Calculated properties

At the r2SCAN level, CrTi on amorphous SiO2 (remark: a learned potential made the glass) shows an EWF of 3.706 eV and a work function of the metal surface exposed by separating the interface of 3.404 eV.